Calculated properties

With B2GP-PLYP-D3(BJ)//ωB97X-D3(BJ), we obtain for the gas-phase dissociative electron attachment e⁻ + CoH(cod) → CoH⁻ + cod (cod: 1,5-cyclooctadiene) (remark: not checked against measurements; a ground state's spin is unsure; spin-contaminated; an electronic state is unsure) a thermochemical threshold energy at 0 K of 0.98 eV.
With CCSD(T)//ωB97X-D3(BJ), we obtain for the gas-phase dissociative ionization e⁻ + Si(tBu)F3 → SiF3⁺ + tBu + 2 e⁻ (remark: not checked against measurements) a thermochemical threshold energy at 0 K of 13.06 eV.
Calculations on the gas-phase ion-pair formation e⁻ + TeMe(NiPr2) → TeMe⁻ + NiPr2⁺ (rearranged) + e⁻ with PBE0-D3(BJ)//ωB97X-D3(BJ) (remark: not checked against measurements) yield a thermochemical threshold energy at 0 K of 4.67 eV.
Calculations on the gas-phase dissociative ionization e⁻ + AsMe2(OSiMe3) → AsMe(OSiMe3)⁺ + CH3 + 2 e⁻ with ωB97M-V//ωB97X-D3(BJ) (remark: not checked against measurements) yield a thermochemical threshold energy at 0 K of 9.78 eV.
Calculations on the gas-phase dissociative ionization e⁻ + PtMe2(PMe3) → PtMe2 + PMe3⁺ + 2 e⁻ with PBE0-D3(BJ)//ωB97X-D3(BJ) (remark: not checked against measurements) yield a thermochemical threshold energy at 0 K of 9.41 eV.
With B2GP-PLYP-D3(BJ)//ωB97X-D3(BJ), we obtain for the gas-phase dissociative ionization e⁻ + YCp2(SH) → YCp(SH) + Cp⁺ + 2 e⁻ (remark: not checked against measurements) a thermochemical threshold energy at 0 K of 12.99 eV.
With ωB97M-V//ωB97X-D3(BJ), we obtain for the gas-phase dissociative ionization e⁻ + Te(tBu)Cl → Te(tBu) + Cl⁺ + 2 e⁻ (remark: not checked against measurements) a thermochemical threshold energy at 0 K of 15.71 eV.
Calculations on the gas-phase dissociative ionization e⁻ + Me2S → SMe⁺ (rearranged) + CH3 + 2 e⁻ (parent molecule: dimethyl sulfide) with CCSD(T)//ωB97X-D3(BJ) (remark: not checked against measurements) yield a thermochemical threshold energy at 0 K of 10.95 eV.
Calculations on the gas-phase dissociative electron attachment e⁻ + Co(CO)2(NO)(SMe2) → Co(CO)2(SMe2)⁻ + NO with ωB97M-V//ωB97X-D3(BJ) (remark: not checked against measurements; the double hybrid and the other functionals disagree; spin-contaminated) yield a thermochemical threshold energy at 0 K of 1.12 eV.
Calculations on the gas-phase dissociative ionization e⁻ + MgCp(NHtBu) → Mg(NHtBu)⁺ (rearranged) + Cp + 2 e⁻ with r2SCAN-D4//ωB97X-D3(BJ) (remark: not checked against measurements) yield a thermochemical threshold energy at 0 K of 10.08 eV.
With r2SCAN-D4//ωB97X-D3(BJ), we obtain for the gas-phase dissociative ionization e⁻ + AsMe2(OiPr) → AsMe(OiPr) + CH3⁺ + 2 e⁻ (remark: not checked against measurements) a thermochemical threshold energy at 0 K of 12.59 eV.
With B2GP-PLYP-D3(BJ)//ωB97X-D3(BJ), we obtain for the gas-phase dissociative ionization e⁻ + Ge(Me-amd)2 → Ge(Me-amd)⁺ + Me-amd + 2 e⁻ (Me-amd: N,N'-dimethylacetamidinato) (remark: not checked against measurements) a thermochemical threshold energy at 0 K of 8.88 eV.
Calculations on the gas-phase dissociative ionization e⁻ + MgCp(iPr) → MgCp + iPr⁺ + 2 e⁻ with r2SCAN-D4//ωB97X-D3(BJ) (remark: not checked against measurements) yield a thermochemical threshold energy at 0 K of 9.30 eV.
With ωB97M-V//ωB97X-D3(BJ), we obtain for the electron-induced dipolar dissociation of gaseous Cr(CO)₅(PF₃) into Cr(CO)₅⁺ and PF₃⁻ (remark: not checked against measurements; far from the other functionals; the double hybrid and the other functionals disagree; a ground state's spin is unsure) a thermochemical threshold energy at 0 K of 9.47 eV.
Calculations on the gas-phase dissociative electron attachment e⁻ + SeMe(NHtBu) → Se(NHtBu)⁻ + CH3 with PBE0-D3(BJ)//ωB97X-D3(BJ) (remark: not checked against measurements) yield a thermochemical threshold energy at 0 K of 0.94 eV.
With B2GP-PLYP-D3(BJ)//ωB97X-D3(BJ), we obtain for the gas-phase dissociative ionization e⁻ + S(NHMe)(NEtMe) → S(NEtMe) + NHMe⁺ (rearranged) + 2 e⁻ (remark: not checked against measurements) a thermochemical threshold energy at 0 K of 8.12 eV.
Calculations on the gas-phase ion-pair formation e⁻ + GeHEt3 → GeEt3⁺ + H⁻ + e⁻ with CCSD(T)//ωB97X-D3(BJ) (remark: not checked against measurements) yield a thermochemical threshold energy at 0 K of 9.05 eV.
With r2SCAN-D4//ωB97X-D3(BJ), we obtain for the gas-phase dissociative electron attachment e⁻ + AsMe2(OiPr) → AsMe2⁻ + OiPr (remark: not checked against measurements) a thermochemical threshold energy at 0 K of 2.35 eV.
Calculations on the gas-phase dissociative ionization e⁻ + NbF5(AsH3) → NbF5⁺ + AsH3 + 2 e⁻ with CCSD(T)//ωB97X-D3(BJ) (remark: not checked against measurements) yield a thermochemical threshold energy at 0 K of 13.67 eV.
Calculations on the gas-phase dissociative ionization e⁻ + MoCl4(thf)2 → MoCl4(thf)⁺ + THF + 2 e⁻ (thf: tetrahydrofuran) with ωB97M-V//ωB97X-D3(BJ) (remark: not checked against measurements; far from the other functionals) yield a thermochemical threshold energy at 0 K of 9.00 eV.
Calculations on the gas-phase dissociative ionization e⁻ + RuH(hfac)(CO)2 → Ru(hfac)(CO)2 + H⁺ + 2 e⁻ (hfac: hexafluoroacetylacetonato) with ωB97M-V//ωB97X-D3(BJ) (remark: not checked against measurements) yield a thermochemical threshold energy at 0 K of 16.24 eV.
With r2SCAN-D4//ωB97X-D3(BJ), we obtain for the gas-phase dissociative electron attachment e⁻ + MnCp(CO)2(CNMe) → Mn(CO)2(CNMe) + Cp⁻ (CNMe: methyl isocyanide) (remark: not checked against measurements; the double hybrid and the other functionals disagree) a thermochemical threshold energy at 0 K of 2.94 eV.
With r2SCAN-D4//ωB97X-D3(BJ), we obtain for the gas-phase dissociative ionization e⁻ + AlH2(SMe) → AlH2 + SMe⁺ (rearranged) + 2 e⁻ (remark: not checked against measurements) a thermochemical threshold energy at 0 K of 11.72 eV.
Calculations on the gas-phase dissociative electron attachment e⁻ + VCpF → VF + Cp⁻ with PBE0-D3(BJ)//ωB97X-D3(BJ) (remark: not checked against measurements) yield a thermochemical threshold energy at 0 K of 2.77 eV.